First-principles data

We ran r2SCAN+rVV10 on Ba2GaGeN (#11) and found that its field gradient Vzz (Ga) is 15.3 ×10²¹ V/m², its field gradient's asymmetry (Ga) is 0.57, its quadrupole coupling size (Ga) is 63.2 MHz, its highest NQR line (Ga) is 33.3 MHz, its field gradient Vzz (Ge) is 4.42 ×10²¹ V/m² and its field gradient's asymmetry (Ge) is 0.33.
When Sn5AsSe4 (#87) is calculated with r2SCAN+rVV10, the field gradient Vzz (As) is 4.27 ×10²¹ V/m², the field gradient's asymmetry (As) is 0.00, the quadrupole coupling size (As) is 32.1 MHz, the highest NQR line (As) is 16.1 MHz, the field gradient Vzz (Se) is -1.28 ×10²¹ V/m² and the field gradient's asymmetry (Se) is 0.83.
When CuSe3I (#166) is calculated with r2SCAN+rVV10, the field gradient Vzz (Cu) is -1.74 ×10²¹ V/m², the field gradient's asymmetry (Cu) is 0.64, the quadrupole coupling size (Cu) is 9.24 MHz, the highest NQR line (Cu) is 4.93 MHz, the field gradient Vzz (I) is -14.9 ×10²¹ V/m² and the field gradient's asymmetry (I) is 0.66.
When Sc2Ru6BC (#225) is calculated with r²SCAN, the field gradient Vzz (Sc) is 0.00 ×10²¹ V/m², the field gradient Vzz (Ru) is -10.9 ×10²¹ V/m², the field gradient's asymmetry (Ru) is 0.00, the quadrupole coupling size (Ru) is 121 MHz, the highest NQR line (Ru) is 36.4 MHz and the field gradient Vzz (B) is 0.00 ×10²¹ V/m².
When HfAg9 (C2/m) is calculated with r²SCAN, the field gradient Vzz (Hf) is -9.70 ×10²¹ V/m², the field gradient's asymmetry (Hf) is 0.92, the quadrupole coupling size (Hf) is 790 MHz and the highest NQR line (Hf) is 154 MHz.
We ran r²SCAN on Mg2RhGa3 (#15) and found that its field gradient Vzz (Mg) is 1.67 ×10²¹ V/m², its field gradient's asymmetry (Mg) is 0.46, its quadrupole coupling size (Mg) is 8.02 MHz, its highest NQR line (Mg) is 2.32 MHz, its field gradient Vzz (Rh) is 3.96 ×10²¹ V/m² and its field gradient's asymmetry (Rh) is 0.48.
When Mg3Zn8Sn (P3m1) is calculated with r²SCAN, the field gradient Vzz (Sn) is 0.65 ×10²¹ V/m² and the field gradient's asymmetry (Sn) is 0.00.
When C10H18N4O2 (P21212) is calculated with r2SCAN+rVV10, the field gradient Vzz (O) is -14.4 ×10²¹ V/m², the field gradient's asymmetry (O) is 0.25, the quadrupole coupling size (O) is 8.92 MHz and the highest NQR line (O) is 2.64 MHz.